Simulation summary

With rVV10, we obtain for MnGeSe4 (space group P2/m) an electronic DOS in a window of about ±0.2 eV centered on the Fermi energy of 0.412 states/eV per atom, a spin polarization near EF of -4.00 % and a maximum local spin moment of 2.779 Bohr magnetons. With HSE06 hybrid DFT, we obtain for the (100) surface of CrIr (space group Pmma) (8.3 Å film) an electronic DOS in a window of about ±0.2 eV centered on the Fermi energy of 0.627 states/eV per atom. Calculations on Co5GaAl4 (space group P4/mmm) with r2SCAN meta-GGA yield an electronic DOS in a window of about ±0.2 eV centered on the Fermi energy of 0.442 states/eV per atom, an arithmetic mean of the Voigt and Reuss shear moduli of 129.8 GPa, an E_Hill of 320.0 GPa, an elastic tensor component C11 of 331.5 GPa, an elastic tensor component C12 of 133.7 GPa and an elastic tensor component C13 of 133.6 GPa. Calculations on a (100)-oriented TiV5 surface (space group Cmmm, No. 65) (8.6 Å film) with DFT (PBEsol) yield an electronic DOS in a window of about ±0.2 eV centered on the Fermi energy of 1.667 states/eV per atom. Calculations on TiMo8 (space group I4/mmm) with DFT (PBEsol) yield an electronic DOS in a window of about ±0.2 eV centered on the Fermi energy of 0.534 states/eV per atom, an arithmetic mean of the Voigt and Reuss shear moduli of 114.8 GPa, an E_Hill of 300.2 GPa, an elastic tensor component C11 of 457.1 GPa, an elastic tensor component C12 of 158.2 GPa and an elastic tensor component C13 of 158.5 GPa. With HISS, we obtain for a (001) slab of Ca3InGa (about 8 Å thick ({110} on the underlying tetragonal axes)) an electronic DOS in a window of about ±0.2 eV centered on the Fermi energy of 0.622 states/eV per atom. With r2SCAN meta-GGA, we obtain for the (10-10) surface of Ti3Nb3GeSi2 (space group P-62m) (5.9 Å film) an electronic DOS in a window of about ±0.2 eV centered on the Fermi energy of 1.169 states/eV per atom. Calculations on the (11-20) surface of Pd2In3 (space group P-3m1) (9.1 Å film) with WC yield an electronic DOS in a window of about ±0.2 eV centered on the Fermi energy of 0.399 states/eV per atom.